Computed values

* PbFCl-type LaOCl: HSE06 calculated least direct gap 5.62 eV
* Bi$_{2}$Pt$_{2}$Ba$_{3}$I (P6$_{3}$/mmc, #194): r2SCAN+rVV10, from the Fermi surface mean plasma frequency 2.50 eV
* orthorhombic MnLiO$_{2}$: derived from harmonic phonons (r2SCAN+U, with PBE+U's Born charges) harmonic heat capacity per volume at 298 K by r2SCAN+U 3.44 MJ/(m³·K)
* PdMgAs (F$\bar{4}$3m, #216): r2SCAN bulk modulus 96 GPa, shear modulus 22 GPa, Young's modulus 61 GPa
* PtNb$_{3}$ (Cm, #8): r2SCAN density 11.36 g/cm³, energy above competing phases 50 meV/atom, cohesive energy 6.65 eV/atom, states at Fermi level 0.81 per eV per atom [lab value: PtNb3 (Pm-3n): density 11.5 g/cm³]
* Ag$_{3}$PdNa$_{2}$ (R$\bar{3}$m, #166): PBE magnetic moment 0.00 μB/atom
* NbAu$_{3}$Te$_{4}$ (P$\bar{4}$3m, #215), temperature: 300: Boltzmann equation in r2SCAN mean lattice thermal conductivity at 300 K by the Boltzmann equation in r2SCAN 2.54 W/(m K), lattice thermal conductivity in its worst direction at 300 K by the Boltzmann equation in r2SCAN 2.54 W/(m K), ratio of the best direction's lattice thermal conductivity to the worst's at 300 K by the Boltzmann equation in r2SCAN 1.00, mean width of the phonons, as a share of their frequency, at 300 K by the Boltzmann equation in r2SCAN 3.1 %, share of the lattice thermal conductivity that is tunnelling between modes at 300 K by the Boltzmann equation in r2SCAN 2 %
* Sr7Ge2Te2S7 (P3m1): r2SCAN calculated Kane energy of the transition across the least direct gap 6.73 eV
* TlNdSe2 (R-3m): HSE06 (remark: 4f levels left out) calculated band gap 1.65 eV
* CdSrGe$_{2}$O$_{6}$ (R3, #146): r2SCAN density 6.10 g/cm³, energy above competing phases 86 meV/atom, cohesive energy 4.76 eV/atom
* Sn$_{2}$SbTe (P4/mmm, #123), wavelength: 633, thickness: 10: PBEsol chroma C* 1, share of sunlight that a flat surface absorbs 21 %, share of daylight that a film 10 nm thick passes 13 %, width of the hyperbolic range of photon energy 0.00 eV
* Bi$_{3}$Li$_{2}$Na (P$\bar{3}$m1, #164): r2SCAN calculated band gap 0.00 eV